Computed values

| Compound | Symmetry | Method | Remark | ω_max(Γ) [cm-1] |
|---|---|---|---|---|
| Cu2AlBS4 | I-4, no. 82 | optB88-vdW | without LO-TO splitting | 581 |